First-principles data

Formula	Space group	Theory	Remark	Result
Ni2InSb	P-6m2	PET-OMat-S (machine-learned potential)	-	lowest zone-centre optic mode frequency (negative when imaginary) 128.0 1/cm
Hf2ZrTiN4	Pmmm	SevenNet-l3i5 (machine-learned potential)	-	G_VRH 124.4 GPa; Young's modulus (Voigt–Reuss–Hill average) 321.3 GPa; Poisson's ratio from the Hill-averaged bulk and shear moduli 0.291; v_L (polycrystal) 6.471 km s⁻¹; transverse elastic wave velocity in the polycrystal 3.510 km s⁻¹; Debye temperature (elastic) 518.9 K
CaGaN	P42/mmc	DFT-PBEsol	-	ΔE_f -0.46 eV/atom
Sn2PtS4Se2	C2/m	HSE06+D3(BJ)	-	calculated E_g (direct) 1.671 eV
ZrNiAs	P63/mmc	PET-OMat-S (machine-learned potential)	-	ΔE_f -0.87 eV/atom
LiGaS2	I-42d	hybrid DFT (HSE06)	doubtful: two programs disagree under PBEsol	avg. NN distance r_NN 2.322 angstrom; lattice parameter along the a axis 5.574 angstrom; average of the 4 shortest interatomic distances from the Li site 2.428 angstrom
KRbRuS2Cl4	I-4m2	DFT (r2SCAN)	-	m_e* 1.27 m0
SrSiF6	R-3	DFT (r2SCAN)	-	lowest zone-centre optic mode frequency (negative when imaginary) 103.8 1/cm; ⟨ε_∞⟩ 1.940; polarization-averaged long-wavelength refractive index 1.393; Δn (n_e − n_o) 0.004
Nb3Ni	Pm-3n	DFT-PBEsol	-	DOS within ~0.2 eV of E_F 1.141 states/eV per atom; G_VRH 84.69 GPa; Young's modulus (Voigt–Reuss–Hill average) 222.3 GPa; c11 373.5 GPa; c12 109.5 GPa; c44 62.45 GPa
Sn2Se3	R-3m	rVV10	-	volume per atom 27.2 Å³/atom
YSc2AlO6	R3	TASK	-	directionally averaged hole effective mass (harmonic mean) 1.812 m0
Ga4Te5S	Cm	DFT (r2SCAN)	-	m_e* 0.33 m0